DFT results

Compound	Space group	Functional	Volume [Å³ per atom]
triclinic CuPt3CrS5	P1, #1	r²SCAN+rVV10	17.6
orthorhombic ZnAuF3	Pmmm, #47	r²SCAN	16.2
monoclinic CuFeRu2O6	C2/m, #12	r²SCAN+U	11.2
tetragonal Pb3ZrO5	P4/nmm, #129	r²SCAN+rVV10	16.8